Simulation summary

When Al(Me-amd)(C2H5) adsorbed on Al/Co-terminated CoAl(110) (Me-amd: N,N'-dimethylacetamidinate) is calculated with rev-vdW-DF2 (remark: this method missed its lab check), the E_form using solid Al and CH4, NH3 and H2 gases as references is 2.81 eV.
We ran PBEsol ΔSCF on r2SCAN+rVV10 geometries on an F atom (in a molecule with no bond to the surface; bonded to Cl; F-Cl 1.70 Å) of intact adsorbed ClF3 on (0001) face of ruthenium with 25% of its hcp hollows filled by oxygen in a 2×2 superstructure (areal coverage of 0.99 per square nanometer) (remark: its lab check passed, but had no case like this; partly dissociated, with a bond stretched by over 18%; at best metastable, as a reacted form is lower; a charge-transfer final state, so the main line may lie higher) and found that its E_B(F 1s) (E_F = 0, calibrated to one experimental line) is 683.17 eV.
We ran transition-state theory on r2SCAN+rVV10 on the etch step (*Si)2(*SiH)SiF + HCl(g) → (*Si)2SiClF + *SiH2 (HCl breaking the Si-Si dimer bond) on Si(100) 2×1 with both atoms of every dimer bearing one H (in-plane supercell area: 1.18 nm2) (remark: this method missed its lab check on barriers) and found that its log10 of the reaction rate per free site (s⁻¹) from the gas at 1 Torr and 25 °C is -15.2, its log10 of the reaction rate per free site (s⁻¹) from the gas at 1 Torr and 250 °C is -7.4, its log10 of the reaction rate per free site (s⁻¹) from the gas at 1 Torr and 600 °C is -3.1, its common logarithm of the elementary-step rate constant in s⁻¹ at 25 °C, referenced to the adsorbed state is -9.3 and its common logarithm of the elementary-step rate constant in s⁻¹ at 250 °C, referenced to the adsorbed state is -0.1.
When P at the Si position in 4H-SiC (4H polytype, charge +1, C3v symmetry, atom: the defect's P, with 4 C as neighbours) is calculated with PBEsol at r2SCAN's lattice, the ω_E (stiffest axis, all other atoms clamped) is 513 cm⁻¹.
We ran CCSD(T)//ωB97X-D3(BJ) on the gas-phase ion-pair formation e⁻ + InCl2(SMe) → InCl(SMe)⁺ + Cl⁻ + e⁻ (remark: not checked against measurements) and found that its thermodynamic threshold (T = 0 K) is 7.66 eV.
We ran ωB97M-V without VV10//ωB97X-D3(BJ) on gaseous SnMe2Br2 (name: dibromodimethyltin) (remark: not checked against measurements) and found that its mean static electronic polarizability ⟨α⟩ is 16.2 Å^3.
We ran ωB97M-V//ωB97X-D3(BJ) on gaseous MoF2Cl2⁺ (cation of: dichlorodifluoromolybdenum) and found that its multiplicity of the most stable spin state is 2.
We ran r2SCAN+rVV10 on the reaction [C4H10O3P]* + Ru(PhEt)(Et-chd) → [C4H10O3P]Ru(PhEt)* + Et-chd (Ru(PhEt)(Et-chd) = (1-ethyl-1,4-cyclohexadiene)(ethylbenzene)ruthenium) at a full inhibitor layer of butylphosphonic acid (bound by BuPO3H2 → PC4H10O3* + ½ H2; 5.6 per nm²), less one molecule per cell, on bare TiN(100) (1.78 nm² cell) (remark: not checked against measurements; from a constrained structure, not a true saddle; its electronic state is in doubt) and found that its reaction barrier from the adsorbed state is 5.84 eV.
We ran r2SCAN + T-matrix and Boltzmann transport on C at the O position in rutile GeO2 in P42/mnm (defect charge q = 0, orientation-averaged) (remark: this method missed its lab check; the change in the bonds probably reaches beyond the atoms calculated) and found that its κ_lat(300 K) at a defect concentration of 1×10¹⁷ cm⁻³ is 53.5 W/(m·K), its lattice thermal conductivity at 300 K for a defect concentration of 1 × 10¹⁸ cm⁻³ is 53.4 W/(m·K), its lattice thermal conductivity at 300 K for a defect concentration of 1 × 10¹⁹ cm⁻³ is 52.6 W/(m·K), its κ_ph (T = 300 K, N_def = 1 × 10²⁰ cm⁻³) is 46.3 W/(m·K) and its 300 K lattice thermal conductivity at a defect density of 1E21 cm-3 is 27.4 W/(m·K).
When aluminum interstitial in amorphous TiSi2O6 (q = +3, E_F = E_g/2 above the VBM, average of the lowest-energy sites of all cells) is calculated with PBEsol on r2SCAN geometries (remark: not checked against measurements; a learned potential made the glass), the incorporation energy with respect to bulk Al is -2.60 eV and the E_sol vs. isolated Al atom is -6.41 eV.
When a Zn atom (bonded to 4 O; 2.53 Å from the defect) at interstitial H (charge -1; as a hydroxyl; nearest metals Zn at 2.3 Å, Zn at 2.5 Å, Zn at 2.6 Å, In at 2.7 Å and Zn at 3.0 Å) in amorphous ternary oxide containing indium and zinc in a mole ratio of 1 to 3 is calculated with LAK on r2SCAN geometries (remark: such values missed their lab check; a learned potential made the glass; it may ionize in a larger cell; metals trap two of the electrons, and in HSE06 such forms are almost never as stable as charge +1), the C_Q(⁶⁷Zn) is 21.4 MHz.
We ran r2SCAN+rVV10 on a free-standing (-101) slab of monoclinic (P21/c) Hf0.5Zr0.5O2 with 8 cation layers (alternating Hf/Zr layers, coverage of 3 H2O per 35 Å² surface cell on each side) (remark: not checked against measurements) and found that its average bond length of 3-fold coordinated surface O is 2.09 Å, its average Bader charge of 3-fold coordinated surface O is -1.30 e, its average bond length of surface OH bonded to 1 metal atom is 2.11 Å, its avg. OH Bader charge (at the surface, bound to 1 cation) is -0.68 e, its avg. M–OH bond length (surface OH, bound to 2 cations) is 2.13 Å and its average Bader charge of surface OH bonded to 2 cations is -0.68 e.
When a freestanding ZrO2 membrane with (110) faces and 6 cation layers, derived from the tetragonal P42/nmc polymorph (Miller indices refer to a 3.6 × 3.6 × 5.2 Å cell, 1 O per 26 Å² cell on each surface replaced by 2 Cl each) is calculated with r2SCAN+rVV10 (remark: the same calculation in HSE06 missed its lab check; it may have no barrier to the lower form; only metastable; the k-mesh can miss a band edge), the IP (bulk VBM, higher-vacuum-level side) is 9.02 eV and the ionization energy (IE) from the bulk VBM to the lower of the two faces' vacuum levels is 9.00 eV.
When the reaction Mo(CO)6 → Mo(CO)5* + CO at a full inhibitor layer of trichloro(propyl)silane (bound by Si(nPr)Cl3 + H* → SiC3H7Cl2* + HCl; 2.7 per nm²) on non-crystalline Al2O3 with 7.2 surface OH groups per square nanometer (surface cell area 1.11 nm², p = 10 Pa) is calculated with transition-state theory on r2SCAN+rVV10 (remark: not checked against measurements; a higher saddle may lie on the way; one patch of a glass that a learned potential made; the slab has a lower form; with estimated vibrations), the log10(net TOF / s⁻¹) at 150 °C, without competing reactions is -35.1, the log10(net TOF / s⁻¹) at 250 °C, without competing reactions is -28.5 and the log10(net TOF / s⁻¹) at 350 °C, without competing reactions is -23.9.
When the (10-11) facet of Pd2Si in P-62m (outer planes as cut: Pd/Pd/Pd/Si at depths of 0.0/0.3/0.8/1.0 Å) is calculated with rev-vdW-DF2 (remark: not checked against measurements), the work function is 4.81 eV. Experimentally, Pd2Si (P-62m) has a work function of 5.1 eV (approximate mid-value of reported values).
We ran ωB97M-V//ωB97X-D3(BJ) on the gas-phase dissociative ionization e⁻ + GaH3(py) → GaH2(py)⁺ + H + 2 e⁻ (py: pyridine) (remark: not checked against measurements) and found that its thermodynamic threshold (T = 0 K) is 8.53 eV.
We ran ωB97M-V//PBE0-D3(BJ) on the gas-phase reaction WO(OEt)4 → WO(OEt)3 + OEt (remark: not checked against measurements; unsure, as CCSD(T) disagrees) and found that its bond dissociation enthalpy (BDE) at 298 K is 351.7 kJ/mol, its Δ_rG (298 K, 1 bar) is 289 kJ/mol, its Δ_rG (500 K, 1 bar) is 244 kJ/mol and its Δ_rG (700 K, 1 bar) is 200 kJ/mol.
When the nitrogen atom adsorbed on the (110) surface of rhodium (1.6 N atoms per nm², energetically preferred site) is calculated with rev-vdW-DF2 (remark: this method missed its lab check on pure metals), the nitrogen adsorption energy ΔE_ads referenced to NH3(g) − 3/2 H2(g) (negative values are exothermic) is 0.58 eV.
We ran ωB97X-D3(BJ) on gaseous FeBr(CO)⁺ (quintet, cation of: bromo(carbonyl)iron) and found that its zero-point energy E_ZP is 0.222 eV, its lowest harmonic wavenumber ν̃_min is 16 cm⁻¹ and its ω_max (harmonic) is 2375 cm⁻¹.
We ran transition-state theory on HSE06-D3(BJ)//r2SCAN+rVV10 on the reaction O-[C4H12NSi]* + HfCpCl3 → O-Hf(C5H5)Cl2* + [C4H12NSi]Cl (HfCpCl3 = trichloro(cyclopentadienyl)hafnium) at a full inhibitor layer of bis(dimethylamino)dimethylsilane (bound by SiMe2(NMe2)2 + H* → SiC4H12N* + C2H7N; 2.1 per nm²), less one molecule per cell, on non-crystalline SiO2 with 4.1 surface OH groups per square nanometer (surface cell area 1.45 nm², p = 10 Pa) (remark: not checked against measurements; one patch of a glass that a learned potential made; the reference layer relaxed to a lower form; the slab has a lower form; with estimated vibrations) and found that its log10(net TOF / s⁻¹) at 150 °C, without competing reactions is -14.5, its log10(net TOF / s⁻¹) at 250 °C, without competing reactions is -12.0 and its log10(net TOF / s⁻¹) at 350 °C, without competing reactions is -10.3.
We ran LAK on r2SCAN geometries on an In atom (bonded to 6 O at 2.15 to 2.32 Å) in amorphous oxide with a metal composition of In:Ga:Zn = 10:1:1 (pristine structure from quench run 3) (remark: such values missed their lab check, which had only other elements; a learned potential made the glass) and found that its ¹¹⁵In quadrupolar coupling constant C_Q is 77 MHz.
When the reaction PH3(g) → PH2* + H* (dissociative adsorption; PH2 goes to the Ge atom and H to the Sn atom) at neighbouring atoms of two dimers in one row (bare Ge and bare Sn) on 2×1-reconstructed clean Ge(001) (2.56 nm² simulation cell) is calculated with RPBE//r2SCAN+rVV10 (remark: r2SCAN+rVV10 missed its lab check on barriers), the energy barrier measured from the adsorbed state is 0.86 eV, the TS energy vs. separated reactants is 0.48 eV and the reverse reaction barrier is 0.70 eV.
When w-GaN:Sb with Sb at 25% of cation sites (no applied stress, one quasirandom Ga36Sb12N48 supercell, single-domain homogeneous reversal by way of the h-BN-type structure) is calculated with r2SCAN+rVV10 (remark: an electronic state is unsure), the average relative displacement of anions and cations on polarization reversal is 1.357 Å and the effective charge of an anion over its travel is -2.87 e.
We ran r2SCAN ΔSCF on an N atom (bonded to 5 Ta at 2.07 to 2.34 Å; 2.3 Å from the defect's centre; 4.0 Å into the electrode from the electrode's outer plane) at interstitial O (3.3 Å into the electrode from the electrode's outer plane) in a stack of amorphous Al2O3 between TaN(001) electrodes with 4.8 more O per nm² (remark: atoms' shifts narrowly missed their lab check; one small model of the interface; the stack has a lower, rebuilt form; includes a wider rearrangement of the stack) and found that its E_B(N 1s) relative to E_F, calibrated to one measured peak is 397.07 eV and its N 1s binding energy shift with respect to the average peak position within the electrode without the defect is -1.08 eV.